We ran HSE06 on r2SCAN geometries on an O atom (bonded to 1 In, 1 Ga and 2 Zn; 2.92 Å from the defect) at an O vacancy holding one H (charge -1; as H on metal; the missing O was bonded to 3 In and 1 Zn; nearest metals In at 1.7 Å, Zn at 2.0 Å, In at 2.5 Å, In at 2.7 Å and In at 2.8 Å) in amorphous InGaZnO4 of low density (5.53 g/cm³) (remark: such values missed their lab check; a learned potential made the glass; it may ionize in a larger cell; metals trap two of the electrons, and in HSE06 such forms are almost never as stable as charge +1) and found that its C_Q (e²qQ/h) of ¹⁷O is -3.53 MHz.